At the r²SCAN+rVV10 level, a (111) slab of Sr4Bi6O19 (I23, #197) (remark: may be polar) shows a surface energy of 1.19 J/m2.
At the r²SCAN+U level, a (100) slab of Fe2O(O2)2 (I422, #97) shows a surface energy of 0.66 J/m2.
According to r2SCAN meta-GGA, the (131) surface of Hf5NbC6 (C2/m) has a surface energy of 1.77 J/m2.
According to r2SCAN meta-GGA, the (001) surface of Fe2CuBe2Al (P4/mmm) has a surface energy of 2.03 J/m2.
According to r2SCAN meta-GGA, a (041) slab of ThVO4 (Cmc21, #36) has a surface energy of 1.04 J/m2.
At the r²SCAN+rVV10 level, a (001) slab of Y2Rh3AuHg2 (Cmmm, #65) shows a surface energy of 1.70 J/m2.
At the r2SCAN meta-GGA level, the (110) surface of Na3Sr5Nb4V4O24 (C2) shows a surface energy of 1.09 J/m2.
At the r2SCAN meta-GGA level, a (100) slab of La6Gd2O11 (Pm, #6) (remark: may be polar) shows a surface energy of 0.91 J/m2.
At the r2SCAN meta-GGA level, a (10-13) slab of Co2BeB (P-6m2, #187) shows a surface energy of 2.24 J/m2.
According to r2SCAN meta-GGA, a (132) slab of Ca2Sc2O5 (Cmcm, #63) has a surface energy of 1.20 J/m2.
At the r²SCAN+rVV10 level, the (11-1) surface of Cu2MgSnS4 (Pm) shows a surface energy of 0.54 J/m2.
At the r2SCAN meta-GGA level, the (01-12) surface of ZrTi2Mn3 (R3m) shows a surface energy of 1.92 J/m2.
At the r2SCAN meta-GGA level, the (221) surface of TcMn2Os (P4/mmm) shows a surface energy of 2.70 J/m2.
At the r2SCAN meta-GGA level, the (100) surface of Mn2Co4SbAs (P4/mmm) shows a surface energy of 1.57 J/m2.
According to r2SCAN meta-GGA, a (131) slab of Sm2MoMn3Ge4 (C222, #21) has a surface energy of 1.19 J/m2.
At the r²SCAN+U level, the (111) surface of Lu5Cu3O12 (I213) (remark: may be polar) shows a surface energy of 0.80 J/m2.
According to r2SCAN meta-GGA, a (10-1) slab of Pt12(BF4)(PO4)(SO4)10 (P2, #3) has a surface energy of 0.53 J/m2.
According to r²SCAN+U, a (001) slab of NiV2Cl6 (C2/m, #12) has a surface energy of 0.02 J/m2.
According to r2SCAN meta-GGA, a (21-31) slab of Y2Mn3Ni (R-3m, #166) has a surface energy of 1.42 J/m2.
According to r²SCAN+rVV10, a (2-1-14) slab of SnReCl6 (P-31c, #163) (remark: perhaps lowered by a distortion) has a surface energy of 0.15 J/m2.
According to r2SCAN meta-GGA, the (111) surface of MgTi5Cr6Ge6 (Amm2) has a surface energy of 1.71 J/m2.
According to r2SCAN meta-GGA, a (104) slab of NdMn2Si2 (I4/mmm, #139) has a surface energy of 1.39 J/m2.
According to r²SCAN+U, a (110) slab of spinel MnFe2O4 (Fd-3m, #227) has a surface energy of 1.57 J/m2.
At the r2SCAN meta-GGA level, a (0001) slab of hexagonal VSi2 shows a surface energy of 2.08 J/m2.